Formula	Space group	System	Functional	Remark	Average electron effective mass [mₑ]
In2GaAlSb4	Cm	-	r²SCAN	doubtful: the gap is so narrow that the bands may be inverted	0.03
ScHBr2	P63/mmc	-	rev-vdW-DF2	-	1.50
Zn2SeS	P-4m2	superlattice, 1/1 stacking	LDA	-	0.11
CsRb3Pt2Sb4	Amm2	-	r²SCAN	-	0.30